Computed values

orthorhombic lead hafnate in Pnma, orthorhombic, (001) face, 8.7 Å thick film
functional: PBEsol
mean nearest-neighbor separation: 2.101 angstrom
vertical distance between the film's topmost and bottommost nuclei: 7.674 angstrom
shortest nearest-neighbor distance: 1.943 angstrom

TiSTe, neutral titanium vacancy defect in a sheet, supercell of 36 atoms at an in-plane biaxial strain of +3%
functional: r2SCAN+D3(BJ)-ATM
remark: doubtful
E_vac − E_VBM: 5.66 eV

trigonal indium gallium antimonide (In₂GaSb₃) in P3m1, trigonal
functional: PBEsol
lowest q = 0 optical phonon frequency ν_opt (minus sign if imaginary): 32.16 cm^-1

tetragonal gallium(II) telluride in I4/mcm, tetragonal
functional: r²SCAN
remark: doubtful: it includes the strain energy of another functional's geometry
E_f: -0.24 eV per atom
measured: GaTe (C2/m): formation enthalpy -78.8 kJ/mol (298 K, calorimetry)

zinc-blende GaP in F-43m, neutral Ga vacancy, 32-atom cell, Ga-rich
functional: PBEsol
remark: doubtful: it includes the strain energy of another functional's geometry
energy of formation: 4.47 eV

monoclinic cesium gallium telluride (CsGaTe₂) in C2/c, monoclinic, neutral lithium at an interstitial site, supercell of 32 atoms
functional: r2SCAN+rVV10
calculated largest energy gap near the Fermi level: 1.603 eV
calculated HOMO-LUMO energy gap ΔEHL: 0.000 eV

monoclinic W-Mo compound W₆Mo in C2/m, monoclinic
functional: EAM (force field)
cell volume per atom: 15.9 Å³ per atom

orthorhombic calcium copper oxide (CaCu₂O₃) in Pmmn, orthorhombic, substitutional lithium impurity at the copper site, 1 out of 8
functional: SevenNet-l3i5 (machine-learned potential)
energy of substitution: -2.11 eV